compound  space group  case  method  remark  result  experiment
Ga1 N4 Sc2 Y1  Cmmm  -0.8% (001) biaxial strain  DFT-PBEsol  without LO-TO splitting  highest-frequency Γ mode without LO–TO splitting 620 cm^-1  -
L12 FePt3  Pm-3m  +3% uniaxial strain along [110]  AM05  not the ground state  electronic density of states near the Fermi level (within about 0.2 eV) 1.213 states/eV per atom; Fermi-surface average of v$_{F}$ 2.909 10⁵ m/s; spin polarization around the Fermi energy -43.60 %; highest spin moment of any atom 3.242 Bohr magnetons  unstrained FePt3 (Cu3Au type, Pm-3m): ordered moment 3.3 μB (for Fe, atomically ordered, neutron diffraction)
B4NAs3  Pmm2  -  DFT-HSE06  -  average volume per atom 11.5 Å^3/atom  -
Fe1 Rh2 Sn1  I4/mmm  -  SevenNet-0 (machine-learned potential)  not the ground state  E$_{form}$ -0.32 eV/atom  -
Ag1 Au1 Mg1 Ti1  F-43m  -  rVV10  -  min. optical phonon freq. at Γ (imag. as negative) 87.41 cm^-1  -
Cs2CaH2F2  I4/mmm  at 1 GPa  DFT (LDA)  -  average high-frequency dielectric constant 2.956; mean long-wavelength refractive index 1.719; double refraction (n$_{e}$ − n$_{o}$) -0.012  -
ordered Ba$_{0.8}$Ca$_{0.2}$Se  I4/mmm  -  DFT-PBEsol  -  E$_{form}$ -2.02 eV/atom  -
Ni5Sn  R32  -  DFT-r2SCAN  -  E$_{form}$ 0.00 eV/atom  -